Computed values

[r²SCAN with HSE06 band edges] stannite CuZn2InS4 (space group I-42m, no. 121), substitutional magnesium impurity at the indium site (Mg(In)) (remark: further charges may be stable): number of unpaired electrons in the 0 charge state = 1, number of unpaired electrons in the -1 charge state = 0.00
[HSE06] Mn(H2PO4)2·2H2O (space group P21/c, no. 14), (100) face, half a layer of O termination above H, from the bulk band edges: EA = 2.10 eV
[r2SCAN] orthorhombic PtSi (space group Pnma), dilute Zn solute (remark: it replaces Si): ΔH_soln (at solute saturation) = -0.51 eV, ΔV = -0.8 Å³ per solute atom
[r²SCAN+rVV10 with HSE06 band edges] TlBiS2 (space group R-3m), F on S's site: (1+/0) donor level above the valence band = 0.83 eV, (1+/0) donor level below the conduction band = 0.00 eV